DFT results

Formula; Space group; Case; Method; Remark; Result
AlAs; -; H interstitial defect complexed with substitutional Te on the As site, charge 0, atom: As with 4 Al at 2.43 to 2.46 Å, 3.0 Å from the defect; r2SCAN ΔSCF; "such values missed their lab check; one k-point can split like atoms by about 0.3 eV"; "As 3d XPS chemical shift relative to the defect-free host -0.13 eV; As 3d initial-state CLS vs. defect-free bulk -0.13 eV; core-hole screening component of the arsenic 3d XPS chemical shift vs. the defect-free crystal 0.00 eV"
As-terminated In0.5Ga0.5As(001)/Al2O3 heterostructure; -; "As atom (bonded to 1 O at 2.00 Å, 1 Ga at 2.51 Å and 1 In at 2.70 Å; bonded to the added O; 1.1 Å into the In0.5Ga0.5As from the interface) at an As dangling bond (backed by one Al, one Ga and one In) with added OH (charge 0; 0.6 Å into the In0.5Ga0.5As from the interface) in a stack"; PBEsol ΔSCF on HSE06 geometries; "atoms' shifts narrowly missed their lab check; one small model of the interface; the alloy is an ordered stand-in"; "XPS binding-energy shift of As 3d from the same atom's defect-free value 0.22 eV; As 3d initial-state shift referenced to the same atom without the defect 0.56 eV; contribution of final-state screening to the arsenic 3d XPS shift compared with the same atom without the defect -0.34 eV"
zinc-blende CdTe; F-43m; As on Te's site next to P on Te's site, charge +2, atom: As with 1 P at 2.34 Å, 2 Cd at 2.65 to 2.85 Å and 1 Te at 2.71 Å, part of the defect; HSE06 ΔSCF on r2SCAN geometries; such values missed their lab check; As 3d BE shift referenced to the arsenic-on-tellurium defect with charge -1 2.33 eV